VWMnCo₉ (R3m) / DFT (r2SCAN) / bulk modulus: 192 GPa